First-principles data

With PBEsol on HSE06 geometries, we obtain for the model's 51 O atoms bonded to three Al in the amorphous Al2O3 in a stack of a-Al$_2$O$_3$ on a-InGaZn$_4$O$_7$ (remark: atoms' shifts narrowly missed their lab check; one small model of the interface) an average initial-state binding-energy shift ΔE$_B$ of the O 1s level from its mean in the interior of the amorphous Al$_2$O$_3$ of 0.07 eV, a min. initial-state O 1s CLS (vs. a-Al$_2$O$_3$ interior average) of -1.02 eV and a maximum initial-state O 1s core-level shift relative to the mean line inside the amorphous Al$_2$O$_3$ of 1.08 eV.

Calculations on a native oxygen interstitial adjacent to hafnium on the aluminum site (O$_\text{i}$–Hf$_\text{Al}$) in α-aluminium oxide (charge +2, spin 1/2, about C1 symmetry, nucleus: O with 1 O at 1.35 Å and 3 Al at 1.90 to 2.14 Å, 1.35 Å from the atom with the most spin) with HSE06 yield a principal component of A(¹⁷O) with the smallest absolute value of 12.6 MHz, a ¹⁷O A-tensor eigenvalue of intermediate magnitude of 17.8 MHz, a largest-magnitude principal value of the ¹⁷O hyperfine tensor of -72.5 MHz and a core-polarization contribution to the ¹⁷O isotropic hyperfine coupling constant of 20.8 MHz.

With r²SCAN with half a core hole, we obtain for an O atom (neighbours Ga at 1.85 Å (which has 4 O), Zn at 1.96 Å (4 O), In at 2.21 Å (6 O)) in In-Ga-Zn oxide (amorphous, 1:2:1 metal atomic ratio) (quenched, defect-free, sample ID 7, 1 eV broadening applied, energy calibrant: measured ZnO peak) (remark: not checked against measurements; a learned potential made the glass) a σ$_{peak}$ (O K-edge absorption, 1st of 2 peaks) of 1.32 Mb and an O K-edge XANES peak height (absolute cross section, 2nd of 2 peaks) of 1.18 Mb.

Calculations on a near-interface Si_C defect in SiO$_2$/4H-SiC(11-20) (4H-SiC region, 3.8 Å from interface no. 1, 4 Si in the site's first coordination shell) with HSE06 (remark: one site in one model; this method missed its lab check) yield an E$_{opt}$(+1 → 0) above E$_V$ of 4H-SiC of 0.68 eV, a lattice relaxation energy following the vertical +1 → 0 transition of 0.39 eV, an E$_{opt}$(0 → +1) above E$_V$ of 4H-SiC of -0.01 eV, a lattice relaxation energy following the vertical 0 → +1 transition of 0.30 eV and a ΔQ (+1/0) of 1.1 amu^½ Å.

Calculations on the gas-phase dissociation SbH2(NHtBu)⁺ → SbH(NHtBu) + H⁺ with ωB97M-V//ωB97X-D3(BJ) (remark: not checked against measurements; the ion is at best metastable) yield an E$_{diss}$ at 0 K of 8.29 eV.

With r2SCAN, we obtain for Br on O's site in B-Ta2O5 [C2/c] (on the 4e site with 2 Ta neighbours at a mean 1.91 Å) a Q$_{Bader}$(Br), q = +7 of 2.00 e.

With r²SCAN+rVV10, we obtain for the ligand transfer F* + BBr3 → Br* + BFBr2, which hands Br to a top La atom (originally bonded to 9 F) on LaF3(0001) (1.33 nm² cell) (remark: not checked against measurements) a reactant adsorption energy before reaction (negative means binding) of -1.45 eV, an energy of reaction between the separated reactants and the separated products of -0.92 eV, an energy change from the separated reactants to the products as adsorbed, desorption not included of -2.20 eV and a product desorption energy of 1.28 eV.

With RPBE//r²SCAN+rVV10, we obtain for the reaction PbH* + F* → Pb vacancy + PbHF(g) at a top Pb atom (originally bonded to 7 F) on (111) crystal plane of beta-phase PbF$_2$, as a surface (1.35 nm² slab cell) (remark: not checked against measurements; may include a rearrangement of the surface; the vacancy's form may be peculiar to r2SCAN+rVV10) a desorption energy (E$_{des}$) of the etch product of 1.52 eV.